DFT results

crystal; symmetry; method; width of hyperbolic range [eV]; mean interband ε2 from 800 to 2500 nm
La₂Mg₄IrCu; Amm2; r²SCAN; 0.00; 36